Calculations on InSbSe [P2<sub>1</sub>/m, No. 11] with r2SCAN+rVV10 yield a net magnetization of 0.00 μB per atom.
Calculations on CdSnGeSbP [P1, No. 1] with DFT-HSE06 yield a net magnetization of 0.00 μB per atom.
With DFT-r2SCAN, we obtain for Nd2CoC [Immm] (remark: 4f moments left out) a net magnetization of 0.00 μB per atom.
Calculations on NiMnIn<sub>2</sub>O<sub>6</sub> [P2<sub>1</sub>/c, No. 14] with DFT-HSE06 yield a net magnetization of 0.50 μB per atom.
Calculations on BiZnO3 [R3] with r2SCAN+rVV10 yield a net magnetization of 0.00 μB per atom.
Calculations on BaMgGe [P4/nmm, No. 129] with r2SCAN+rVV10 yield a net magnetization of 0.00 μB per atom.
With r2SCAN+rVV10, we obtain for Ca<sub>3</sub>CdO<sub>4</sub> [Cmmm, No. 65] a net magnetization of 0.00 μB per atom.
With DFT-HSE06, we obtain for Rb2TiSi3O9 [P63/m] a net magnetization of 0.00 μB per atom.
With DFT-r2SCAN, we obtain for TmScIn [P6<sub>3</sub>/mmc, No. 194] (remark: 4f moments left out) a net magnetization of 0.26 μB per atom.
Calculations on scheelite-type dysprosium vanadate with DFT-r2SCAN (remark: 4f moments left out) yield a net magnetization of 0.00 μB per atom.
With DFT-r2SCAN, we obtain for Y2Co2O7 [Fd-3m] a net magnetization of 0.00 μB per atom.
With DFT-r2SCAN, we obtain for Sc<sub>2</sub>HfN<sub>2</sub> [Immm, No. 71] a net magnetization of 0.00 μB per atom.
With DFT-r2SCAN, we obtain for La2YSb2 [P4/mbm] a net magnetization of 0.16 μB per atom.
Calculations on SrOsO3 [Pnma] with DFT-r2SCAN yield a net magnetization of 0.40 μB per atom.
Calculations on tin(IV) carbonate (Sn(CO<sub>3</sub>)<sub>2</sub>) [Pa-3, No. 205] with DFT-r2SCAN yield a net magnetization of 0.00 μB per atom.
Calculations on ZrNi<sub>3</sub>Ga<sub>2</sub> [P6<sub>3</sub>/mmc, No. 194] with DFT-r2SCAN (remark: the magnetic order is undecided) yield a net magnetization of 0.00 μB per atom.